Computed values

NiCoAl (110) surface (No. 216), 7.8 Å film; GGA-PBE; DOS within ~0.2 eV of EF 1.300 states/eV per atom; electron spin polarization in an energy window around EF -67.58 %; maximum site-projected spin moment 1.314 μB
WMo2 (001) surface (No. 139), 18.8 Å film; GGA-PBEsol; DOS within ~0.2 eV of EF 0.800 states/eV per atom